DFT results

When Ni3O8 (R-3) is calculated with MACE-MPA-0 (machine-learned potential), the frequency of the lowest Γ-point optical mode (negative values denote imaginary frequencies) is 172.6 cm^-1.

We ran HSE12s on TaNbGe (I4/mmm) and found that its frequency of the lowest Γ-point optical mode (negative values denote imaginary frequencies) is 95.32 cm^-1.

When Co2Pd2SbAs (P4mm) is calculated with SevenNet-l3i5 (machine-learned potential), the frequency of the lowest Γ-point optical mode (negative values denote imaginary frequencies) is 52.27 cm^-1.

When Mg3Ti5 (Cmmm) is calculated with GGA-PBEsol, the frequency of the lowest Γ-point optical mode (negative values denote imaginary frequencies) is 67.57 cm^-1.

We ran PET-OMat-S (machine-learned potential) on CuCo5 (P2/m) and found that its frequency of the lowest Γ-point optical mode (negative values denote imaginary frequencies) is 105.9 cm^-1.

We ran PET-OMat-S (machine-learned potential) on Al2InVCa2S8 (P-42m) and found that its frequency of the lowest Γ-point optical mode (negative values denote imaginary frequencies) is 68.38 cm^-1.

When Hg2Pb2S3Se (R3m) is calculated with MACE-MPA-0+D3(BJ) (machine-learned potential), the frequency of the lowest Γ-point optical mode (negative values denote imaginary frequencies) is -30.67 cm^-1.

We ran EAM (force field) on AlPd8 (I4/mmm) and found that its frequency of the lowest Γ-point optical mode (negative values denote imaginary frequencies) is 104.0 cm^-1.

When SiP4Se7 (P-3m1) is calculated with rVV10, the frequency of the lowest Γ-point optical mode (negative values denote imaginary frequencies) is -137.6 cm^-1.

When ZrHf3O8 (P-4m2) (-3% biaxial strain in the (110) plane) is calculated with GGA-PBEsol, the frequency of the lowest Γ-point optical mode (negative values denote imaginary frequencies) is 59.75 cm^-1, the average high-frequency dielectric constant is 5.329 and the zero-frequency electronic refractive index (directional average) is 2.308.

We ran MACE-MPA-0 (machine-learned potential) on Ti4CrN5 (I4/mmm) and found that its frequency of the lowest Γ-point optical mode (negative values denote imaginary frequencies) is 114.0 cm^-1.

We ran SevenNet-l3i5+D3(BJ) (machine-learned potential) on Al2GaScO6 (P-3m1) and found that its frequency of the lowest Γ-point optical mode (negative values denote imaginary frequencies) is 113.2 cm^-1.

We ran PET-OMat-S (machine-learned potential) on BiPu4P3 (Pm-3m) and found that its frequency of the lowest Γ-point optical mode (negative values denote imaginary frequencies) is 38.95 cm^-1.

When Ga2Li2O3Te (C2) is calculated with GGA-PBEsol, the frequency of the lowest Γ-point optical mode (negative values denote imaginary frequencies) is 34.36 cm^-1, the average high-frequency dielectric constant is 4.361 and the zero-frequency electronic refractive index (directional average) is 2.088.

When PbBaAsCl (Pmm2) is calculated with rVV10, the frequency of the lowest Γ-point optical mode (negative values denote imaginary frequencies) is 18.66 cm^-1.

We ran r²SCAN on MgTaPd6 (P4/mmm) and found that its frequency of the lowest Γ-point optical mode (negative values denote imaginary frequencies) is 105.2 cm^-1.

We ran PET-OMat-S (machine-learned potential) on MoWCu2Rh2 (Imm2) and found that its frequency of the lowest Γ-point optical mode (negative values denote imaginary frequencies) is -38.48 cm^-1.

When Ni5Fe (P-62m) is calculated with GGA-PBEsol, the frequency of the lowest Γ-point optical mode (negative values denote imaginary frequencies) is 158.5 cm^-1.

When Al3GaPt4La2 (P-4m2) is calculated with GGA-PBEsol, the frequency of the lowest Γ-point optical mode (negative values denote imaginary frequencies) is 54.88 cm^-1.

When VNO2F6 (C2/m) is calculated with SevenNet-l3i5+D3(BJ) (machine-learned potential) (remark: doubtful: it relaxed to a cell whose proportions differ from the given one's by over 8%), the frequency of the lowest Γ-point optical mode (negative values denote imaginary frequencies) is 32.12 cm^-1.

We ran PET-OMat-S (machine-learned potential) on TaNa3SeTe3 (R3m) and found that its frequency of the lowest Γ-point optical mode (negative values denote imaginary frequencies) is 43.66 cm^-1.

We ran PET-OMat-S (machine-learned potential) on Mo4Ta3 (R3m) and found that its frequency of the lowest Γ-point optical mode (negative values denote imaginary frequencies) is 123.4 cm^-1.

We ran GGA-PBEsol on Ti5Al15La3O37 (Cc) and found that its frequency of the lowest Γ-point optical mode (negative values denote imaginary frequencies) is 56.53 cm^-1.

We ran PET-OMAD-S (machine-learned potential) on Cd3Zn5S4Se4 (P3m1) and found that its frequency of the lowest Γ-point optical mode (negative values denote imaginary frequencies) is 20.65 cm^-1.

We ran GGA-PBEsol on Pd5IrSi3 (I-4m2) and found that its frequency of the lowest Γ-point optical mode (negative values denote imaginary frequencies) is 82.71 cm^-1.

When Co2Al3Mo3 (Pmm2) is calculated with MACE-MPA-0 (machine-learned potential), the frequency of the lowest Γ-point optical mode (negative values denote imaginary frequencies) is -81.87 cm^-1.

When FeCrH (Pmma) is calculated with SevenNet-l3i5 (machine-learned potential), the frequency of the lowest Γ-point optical mode (negative values denote imaginary frequencies) is 122.5 cm^-1.

We ran SevenNet-0 (machine-learned potential) on Sr2ScTaO6 (P4/mmm) and found that its frequency of the lowest Γ-point optical mode (negative values denote imaginary frequencies) is -69.58 cm^-1.

We ran GGA-PBEsol on a sheet of SnS2 (-2.4% biaxial strain in its plane) and found that its frequency of the lowest Γ-point optical mode (negative values denote imaginary frequencies) is 194.5 cm^-1.

We ran GGA-PBEsol on Sr3Bi2 (R-3c) and found that its frequency of the lowest Γ-point optical mode (negative values denote imaginary frequencies) is 44.55 cm^-1.

When Ga4NP2Sb (P3m1) is calculated with PET-OMat-S (machine-learned potential), the frequency of the lowest Γ-point optical mode (negative values denote imaginary frequencies) is 41.92 cm^-1.

We ran PET-OMat-S (machine-learned potential) on ZnLuF5 (C2/c) and found that its frequency of the lowest Γ-point optical mode (negative values denote imaginary frequencies) is 67.42 cm^-1.